According to rev-vdW-DF2, TlGa$_{7}$Br$_{8}$Cl$_{8}$ (#1) has a formation enthalpy of -0.9 eV/atom.

According to r2SCAN+rVV10, Mg(BF$_{4}$)$_{2}$ (#12) has a mean atomic volume of 11 Å3/atom.

According to r2SCAN+rVV10, NiCoCrNbO$_{6}$ (#146) has a formation enthalpy of -2.1 eV/atom.

At the r2SCAN level, D8₈ Mn$_{5}$Si$_{3}$ shows a formation enthalpy of -0.4 eV/atom. As measured, it has a formation enthalpy of -230.1 kJ/mol.